1. amorphous In-Ga-O with In:Ga = 1:5, Ga atom (with a share of the trapped electrons; neighbours O at 1.89, 1.91 and 2.03 Å; nearest metal Ga at 2.44 Å; 2.77 Å from the defect) at interstitial H (charge -1; as a hydroxyl; nearest metals Ga at 2.2 Å, In at 2.6 Å, Ga at 2.8 Å, Ga at 2.8 Å and Ga at 3.1 Å): r2SCAN meta-GGA (remark: a learned potential made the glass; metals trap two of the electrons, and in HSE06 such forms are almost never as stable as charge +1; includes a lasting rearrangement of the glass) change in atomic-sphere s occupancy Δn_s (same atom, with the defect minus without) 0.11
2. α-Ga2O3 [R-3c], Mn on Ga's site, charge +1, 3 unpaired electrons: r2SCAN meta-GGA Mn off-centering distance d_off 0.12 Å
3. amorphous Ga-Zn-O with Ga:Zn = 1:1, O atom (bonded to 2 Ga and 1 Zn; to 2 Ga and 2 Zn without the defect; 3.12 Å from the defect) at an O vacancy (charge +2; the missing O was bonded to 1 Ga and 3 Zn; nearest metals Ga at 2.2 Å, Zn at 2.7 Å, Zn at 2.8 Å, Zn at 2.8 Å and Zn at 3.1 Å): HSE06 on r2SCAN geometries (remark: such values missed their lab check; a learned potential made the glass; includes a lasting rearrangement of the glass) ¹⁷O quadrupole coupling C_Q (eQV_zz/h) 6.22 MHz
4. one B atom on free-standing monolayer H-phase MoS2 with a single S → O substitution in the upper S layer: rev-vdW-DF2 on r2SCAN+rVV10 geometries (remark: r2SCAN+rVV10 missed the one such barrier measured; bonds of the sheet break open; partly strain, at r2SCAN+rVV10's lattice constant) saddle-point energy for passage through the sheet relative to the isolated atom -1.53 eV, transition-state energy for passing through, relative to an adatom on the pristine sheet 1.15 eV
5. α-quartz SiO2 [P3221], vacancy of Si next to interstitial H, net spin 1 μB at charge -2 and 0 μB at charge -3, in a metastable form at charge -2: HSE06 hybrid DFT (remark: one charge is never the lowest (negative U); an unsure charge correction) (−2/−3) thermodynamic transition level above the valence band edge 4.20 eV, (−2/−3) thermodynamic transition level below the conduction band edge 3.63 eV
6. gas-phase dissociative ionization e⁻ + SnMe2(tBu) → SnMe(tBu) + CH3⁺ + 2 e⁻: CCSD(T)//ωB97X-D3(BJ) (remark: not checked against measurements) thermochemical threshold at 0 K 11.52 eV
7. N2O* dissociation to N2* + O* on C6H6/Mo(110) with 1.7 C6H6 species/nm², A = 1.75 nm²: r2SCAN+rVV10//rev-vdW-DF2 (remark: the same calculation in rev-vdW-DF2 missed its lab check on clean surfaces' barriers; an adsorbed state may be short-lived; it may split as it lands) intrinsic activation energy of the surface step, from the adsorbed reactant 0.07 eV
8. an extra Be atom in amorphous Ti47N33O20, relaxed from the largest voids, mean over sites: r2SCAN meta-GGA (remark: this method missed its lab check; a learned potential made the glass; the glass settled further at some sites; single hops understate the barrier to diffusion) E_m of the easiest single hop 0.98 eV, dissolution energy at the saddle point of the lowest-barrier hop, relative to bulk Be 0.78 eV
9. Ir(111), with a quarter layer of O in fcc hollows (2×2), O atom (bonded to C, and to Ir of the surface) of intact adsorbed Co(CO)3(NO), coverage 0.98 per nm²: r2SCAN ΔSCF on r2SCAN+rVV10 geometries (remark: not checked against measurements; partly dissociated, with a bond stretched by over 18%; at best metastable, as a reacted form is lower) O 1s binding energy shift relative to O bonded to C in gas-phase Co(CO)3(NO) (work function of the adsorbate-free surface added) -3.73 eV, O 1s BE shift, initial-state part (adsorbate-free surface WF added, reference: O bonded to C in gas-phase Co(CO)3(NO)) -0.32 eV, O 1s BE shift due to final-state effects, referenced to O bound to C in Co(CO)3(NO) vapor (WF of the adsorbate-free surface added to the BE) -3.41 eV
10. low-density a-InGaZnO4 (ρ = 5.24 g/cm³), O atom (bonded to 1 Ga and 3 Zn; 3.05 Å from the defect) at an O vacancy holding one H (charge -1; as H on metal; the missing O was bonded to 1 In, 1 Ga and 1 Zn; nearest metals Ga at 1.5 Å, Zn at 1.7 Å, In at 2.3 Å, Zn at 3.0 Å and Zn at 3.3 Å): r2SCAN meta-GGA (remark: such values missed their lab check; a learned potential made the glass; it may ionize in a larger cell; metals trap two of the electrons, and in HSE06 such forms are almost never as stable as charge +1) ¹⁷O quadrupole coupling C_Q (eQV_zz/h) 2.75 MHz, EFG asymmetry parameter η 0.63
11. reaction Rh(Cp)* + O* → Rh(cyclo[CCHCHCHCH])* + OH* on Rh(111): harmonic transition-state theory on RPBE//rev-vdW-DF2 (remark: an adsorbate's ring lies on the surface, and has nearly left its metal) 300 °C reverse rate constant per site at unit coverages, log10(k/s⁻¹) 6.1
12. hydroxylated (-111) facet of m-HfO2 bearing 2.3 terminal and 2.3 bridging OH groups plus 2.3 adsorbed H2O per nm², In atom (in C2H6In; bonded to 2 C, and to 2 O of the surface) of the adsorbed product of the step O-H* + InMe3 → O-InMe2* + CH4, at a coverage of 0.76/nm²: r2SCAN ΔSCF on r2SCAN+rVV10 geometries (remark: its lab check passed, but had no case like this; its calibration, in a metal, may not carry over; the product may have lower forms) In 3d5/2 binding energy (referenced to the vacuum level of the adsorbate-free surface, calibrated to one measured line) 449.45 eV
13. TiAl [P4/mmm], free-standing 1.27 nm diameter [001] nanowire, indices of the four-atom cell, 32 atoms per repeat, as Al16Ti16: PBEsol on rescaled r2SCAN geometries highest atom-resolved magnetic moment 0.96 μB, minimum local magnetic moment (negative if antiparallel to the largest) -0.16 μB, sum of local magnetic moments per 32-atom cell 5.34 μB
14. gaseous Sn(NHMe)(NEtMe), name: (ethylmethylamido)(methylamido)tin: G0W0@ωB97X-D3(BJ)//ωB97X-D3(BJ) (remark: not checked against measurements) binding energy of occupied level 8, counted from the highest, with levels of like energy grouped 13.8 eV, binding energy of occupied level 9, counted from the highest, with levels of like energy grouped 14.4 eV, binding energy of occupied level 10, counted from the highest, with levels of like energy grouped 14.6 eV, binding energy of occupied level 11, counted from the highest, with levels of like energy grouped 15.4 eV, binding energy of occupied level 12, counted from the highest, with levels of like energy grouped 16.1 eV, binding energy of occupied level 13, counted from the highest, with levels of like energy grouped 16.4 eV
15. rutile GeO2 [P42/mnm], Ga on Ge's site, charge 0, spin 1/2, about Cs symmetry, nucleus: O with 2 Ge at 1.84 to 1.86 Å and 1 Ga at 1.95 Å, 2.75 Å from the atom with the most spin, mean of 2 alike: PBEsol on HSE06 geometries isotropic hyperfine interaction with the oxygen-17 nucleus -1.24 MHz, anisotropic part b of the ¹⁷O hyperfine interaction (A∥ = a_iso + 2b) -4.95 MHz, ¹⁷O quadrupolar coupling constant C_Q 6.73 MHz, ∫(ρ↑ − ρ↓) dV over the atom's Voronoi cell 0.029 electrons
16. bulk solid LiF [Fm-3m], etch reaction LiF(s) + 2 PEt3(g) → LiF(PEt3)2(g): r2SCAN+rVV10 overall reaction energy, normalized per atom removed 1.53 eV